Ba2SrZr2Nb2O12 (space group R-3m) was studied in PBE (remark: doubtful: it includes the strain energy of another functional's geometry), where its energy relative to the composition-weighted average of Sr3Zr2Nb2O12 and Ba3Zr2Nb2O12 in their R-3m forms equals -2.009 meV/atom.